Simulation summary

## r-BS
r²SCAN+rVV10 results
abs(C$_Q$) for S: 19.4 MHz
maximum sulfur nuclear quadrupole resonance (NQR) frequency: 9.72 MHz

## Sr2Ga3 (Fdd2)
r2SCAN results
CIELAB lightness L*: 82
CIELAB a*: -2
b* (CIELAB color): 6
CIE 1976 a,b chroma: 6

## GaPBr (R$\bar{3}$m, #166)
r²SCAN+rVV10 results
valence-band hole effective mass within the ab plane: 0.72 m_e
hole effective mass along c: 2.7 m_e

## Ca$_2$Ag$_3$ (Cmce, #64)
r2SCAN results
ε″ (interband, 3 eV): 2.2
ε″ (interband, 5 eV): 3.8

## Pt$_2$PdGe (Fmmm, #69)
r2SCAN results
platinum 5d density of states at the Fermi energy per eV per platinum atom: 0.18
palladium 4d density of states at the Fermi energy per eV per palladium atom: 0.10
germanium 4s density of states at the Fermi energy per eV per germanium atom: 0.014
germanium 4p density of states at the Fermi energy per eV per germanium atom: 0.060

## Cr$_3$Ir$_5$ (Amm2, #38)
r2SCAN results
stiffness coefficient c$_{11}$: 510 GPa
stiffness coefficient c$_{12}$: 114 GPa
stiffness coefficient c$_{13}$: 131 GPa
stiffness coefficient c$_{22}$: 524 GPa
stiffness coefficient c$_{23}$: 157 GPa
stiffness coefficient c$_{33}$: 514 GPa

## C$_9$H$_{12}$N$_4$O$_4$S (P$\bar{1}$, #2)
r²SCAN+rVV10 results
mean atomic volume: 9.6 Å³ per atom

## FePd (Pmma, #51)
r2SCAN results
E$_f$: -0.08 eV atom⁻¹